First-principles data

We ran PBEsol on r2SCAN+rVV10 geometries on Ruddlesden-Popper Sr4Ti3O10 with 2 Ba for Sr in 2 formula units (lowest arrangement found, stress-free, space group Cm, the ideal Ruddlesden-Popper cell's axes a ≤ b) (remark: not checked against measurements) and found that its mean Born effective charge Z*<sub>aa</sub> of Ti is 7.10 e, its avg. Ti Born effective charge (BEC, bb component) is 7.10 e, its Born effective charge along c averaged over all Ti ions is 6.13 e, its mean Born effective charge Z*<sub>aa</sub> of O is -3.14 e, its avg. O Born effective charge (BEC, bb component) is -3.14 e and its Born effective charge along c averaged over all O ions is -2.93 e.

When (La, Sb) co-doped anatase TiO<sub>2</sub> (1 La_Ti + 1 Sb_Ti in 16 f.u.) (relaxed to zero stress, lowest-energy configuration sampled, SG P1, axes as in ideal anatase, a ≤ b) is calculated with PBEsol on r2SCAN+rVV10 geometries (remark: not checked against measurements; functionals give different space groups), the mean Born effective charge Z*<sub>aa</sub> of Ti is 6.12 e, the avg. Ti Born effective charge (BEC, bb component) is 6.16 e, the Born effective charge along c averaged over all Ti ions is 5.26 e, the mean Born effective charge Z*<sub>aa</sub> of Sb is 5.37 e, the avg. Sb Born effective charge (BEC, bb component) is 5.30 e and the Born effective charge along c averaged over all Sb ions is 5.60 e.

We ran PBEsol on r2SCAN+rVV10 geometries on rutile TiO2 with 4 V for Ti and 1 Ti vacancy in 12 formula units (lowest arrangement found, stress-free, space group P1, the ideal rutile cell's axes a ≤ b) (remark: not checked against measurements) and found that its mean Born effective charge Z*<sub>aa</sub> of Ti is 5.88 e, its avg. Ti Born effective charge (BEC, bb component) is 5.94 e, its Born effective charge along c averaged over all Ti ions is 7.52 e, its mean Born effective charge Z*<sub>aa</sub> of V is 6.09 e, its avg. V Born effective charge (BEC, bb component) is 5.86 e and its Born effective charge along c averaged over all V ions is 5.94 e.